Calculated properties

1. α-carbon monoxide, at a pressure of 1 GPa: vdW-DF3-opt2 lowest q = 0 optical phonon frequency ν$_{opt}$ (minus sign if imaginary) 51.22 cm-1
2. KSc2NbO6 (space group R3): MACE-MPA-0 (machine-learned potential) lowest q = 0 optical phonon frequency ν$_{opt}$ (minus sign if imaginary) 121.0 cm-1
3. delafossite CuGaO2 (space group R-3m), at 2.5 GPa: r2SCAN lowest q = 0 optical phonon frequency ν$_{opt}$ (minus sign if imaginary) 132.5 cm-1, average ε$_{∞}$ 5.497, directionally averaged long-wavelength refractive index 2.345, optical birefringence (extraordinary minus ordinary) -0.318
4. SrLa$_{2}$Te$_{2}$F$_{4}$ (space group I4/mmm, No. 139): PBEsol lowest q = 0 optical phonon frequency ν$_{opt}$ (minus sign if imaginary) 63.04 cm-1